At the r2SCAN level, an atomically thin sheet of 1T-S₂Ta (layer count 2) shows an electronic DOS in a window of about ±0.2 eV centered on the Fermi energy of 0.471 states/eV per atom. According to LDA, B1 NZr has an electronic DOS in a window of about ±0.2 eV centered on the Fermi energy of 0.321 states/eV per atom and a Fermi velocity averaged over the Fermi surface of 10.51 10⁵ m/s. According to LDA, Ca₂P (space group R3̄m, No. 166) has an electronic DOS in a window of about ±0.2 eV centered on the Fermi energy of 0.632 states/eV per atom and a Fermi velocity averaged over the Fermi surface of 2.853 10⁵ m/s. According to PBE, the (100) face of CaGe₂Pd₂ (space group I4/mmm, No. 139) (d_slab = 8.7 Å) has an electronic DOS in a window of about ±0.2 eV centered on the Fermi energy of 0.550 states/eV per atom. At the PBE level, the (101̄0) face of CdMnTe₂ (space group P3̄m1, No. 164) (d_slab = 3.7 Å) (remark: not the ground state) shows an electronic DOS in a window of about ±0.2 eV centered on the Fermi energy of 0.380 states/eV per atom, a spin polarization near the Fermi level of 15.55 % and a maximum spin magnetic moment on a single atom of 4.111 μB. According to BLYP, the (100) face of Ge₂Pt (space group Pnnm, No. 58) (d_slab = 14.6 Å) has an electronic DOS in a window of about ±0.2 eV centered on the Fermi energy of 0.449 states/eV per atom. At the PBEsol level, the (110) face of Cu₂HfSc (space group P4/mmm, No. 123) (d_slab = 9.0 Å) shows an electronic DOS in a window of about ±0.2 eV centered on the Fermi energy of 1.090 states/eV per atom. At the SCAN level, B₂CLuNi₂ (space group I4/mmm, No. 139) shows an electronic DOS in a window of about ±0.2 eV centered on the Fermi energy of 0.472 states/eV per atom. According to PBE, the (001) face of CoMnSi (space group Pnma, No. 62) (d_slab = 13.6 Å) has an electronic DOS in a window of about ±0.2 eV centered on the Fermi energy of 0.759 states/eV per atom, a spin polarization near the Fermi level of -44.47 % and a maximum spin magnetic moment on a single atom of 3.641 μB. According to WC, PtSn4 (space group Ccce) has an electronic DOS in a window of about ±0.2 eV centered on the Fermi energy of 0.330 states/eV per atom. At the r2SCAN level, the (100) surface of Ti2BC (space group P21/m) (4.4 Å film) shows an electronic DOS in a window of about ±0.2 eV centered on the Fermi energy of 0.489 states/eV per atom. According to r2SCAN, the (112̄0) face of Al₃As₄Ga (space group P3̄m1, No. 164) (d_slab = 9.3 Å) has an electronic DOS in a window of about ±0.2 eV centered on the Fermi energy of 0.317 states/eV per atom. At the LDA level, a (101̄0) thin film of Mo₃N₄Ta (thickness t ≈ 7 Å) shows an electronic DOS in a window of about ±0.2 eV centered on the Fermi energy of 0.565 states/eV per atom. At the PBEsol level, the (110) surface of TiNbRu2 (space group Fm-3m) (6.6 Å film) shows an electronic DOS in a window of about ±0.2 eV centered on the Fermi energy of 0.741 states/eV per atom. At the PBEsol level, the (001) face of MoP₄ (space group C2/c, No. 15) (d_slab = 8.1 Å) shows an electronic DOS in a window of about ±0.2 eV centered on the Fermi energy of 0.371 states/eV per atom. At the PBEsol level, the (100) face of Ca₂Cl₂CuO₂ (space group I4/mmm, No. 139) (d_slab = 7.7 Å) shows an electronic DOS in a window of about ±0.2 eV centered on the Fermi energy of 0.310 states/eV per atom. According to r2SCAN, the (100) face of Cu₂Pt (space group I4/mmm, No. 139) (d_slab = 4.1 Å) (remark: doubtful: the cell's symmetry or starting geometry may have kept it from a lower structure) has an electronic DOS in a window of about ±0.2 eV centered on the Fermi energy of 0.681 states/eV per atom. According to r2SCAN+rVV10, GeSiW (space group Cmcm, No. 63) has an electronic DOS in a window of about ±0.2 eV centered on the Fermi energy of 0.115 states/eV per atom. At the PBEsol level, the (100) face of HfTi₂ (space group C2/m, No. 12) (d_slab = 4.8 Å) shows an electronic DOS in a window of about ±0.2 eV centered on the Fermi energy of 1.642 states/eV per atom. At the PBE level, the (110) face of NbSi₄Ti (space group F222, No. 22) (d_slab = 6.2 Å) shows an electronic DOS in a window of about ±0.2 eV centered on the Fermi energy of 0.602 states/eV per atom. At the PBEsol level, the (100) face of NbO₄Ti (space group I4̄m2, No. 119) (d_slab = 3.9 Å) shows an electronic DOS in a window of about ±0.2 eV centered on the Fermi energy of 0.383 states/eV per atom. At the PBE+rVV10L level, the (010) face of orthorhombic PtSi (space group Pnma, No. 62) (d_slab = 5.4 Å) shows an electronic DOS in a window of about ±0.2 eV centered on the Fermi energy of 0.391 states/eV per atom. At the revPBE level, the (112̄0) face of CuFeOSe (space group P3m1, No. 156) (d_slab = 3.5 Å) (remark: not the ground state) shows an electronic DOS in a window of about ±0.2 eV centered on the Fermi energy of 0.888 states/eV per atom, a spin polarization near the Fermi level of -16.42 % and a maximum spin magnetic moment on a single atom of 3.116 μB. At the PBEsol level, the (110) surface of TiTaGe2Si2 (space group F222) (6.3 Å film) shows an electronic DOS in a window of about ±0.2 eV centered on the Fermi energy of 0.533 states/eV per atom.